{"formula": "wurtzite boron monophosphide", "sg": "#186", "case": "(0001) biaxial strain, ε = -2%", "xc": "PBEsol on HSE06 bands with spin–orbit coupling", "remark": "doubtful", "electron mobility averaged over all directions at 300 K [cm²/(V s)]": 3602, "average in-plane electron mobility at 300 K (strain plane) [cm²/(V s)]": 2905, "μe at 300 K (⊥ strained plane) [cm²/(V s)]": 4997, "directionally averaged hole mobility at 300 K [cm²/(V s)]": 1975, "average μh in the strain plane at 300 K [cm²/(V s)]": 2159, "experimental value": "unstrained BP (F-43m): electron mobility = 40 cm²/(V s) (300 K), hole mobility = 500 cm²/(V s) (300 K, drift mobility, purest material)"}
{"formula": "BaCa2O3", "sg": "#71", "xc": "WC", "volume [Å3/atom]": 16.5}
{"formula": "TlBiF4", "sg": "#123", "xc": "DD-PBE0", "calculated minimum direct band gap [eV]": 6.205}
{"formula": "Zr4ZnSiC2", "sg": "#187", "xc": "SevenNet-0 (machine-learned potential)", "C44 [GPa]": 54.81, "ν_VRH": 0.334, "longitudinal wave velocity of the polycrystalline aggregate [km/s]": 5.702, "polycrystalline shear wave velocity [km/s]": 2.846, "elastic Debye temperature θD [K]": 370.8}